Calculated properties

| Crystal | Space group | experimental value | Method | Result |
|---|---|---|---|---|
| tetragonal rubidium tetrafluoroaurate | I4/mcm, tetragonal | - | GGA-PBE | theoretical band gap 2.49 eV |
| monoclinic strontium bromide | P2₁/m, monoclinic | SrBr2 (P4/n): formation enthalpy -715.9 kJ/mol (298 K) | r²SCAN | formation energy -2.42 eV per atom |